Simulation summary

| compound | system | functional | remark | oxygen-17 quadrupolar coupling C_Q [MHz] |
|---|---|---|---|---|
| amorphous In-Ga-Zn oxide (In:Ga:Zn = 1:3:2) | O atom (bonded to 1 In and 2 Ga; 3.30 Å from the defect) at an O vacancy (charge +2; the missing O was bonded to 1 In, 1 Ga and 1 Zn; nearest metals In at 2.4 Å, Zn at 2.4 Å, Ga at 3.2 Å, Ga at 3.3 Å and In at 3.4 Å) | HSE06 on r²SCAN geometries | such values missed their lab check; a learned potential made the glass; includes a lasting rearrangement of the glass | 6.13 |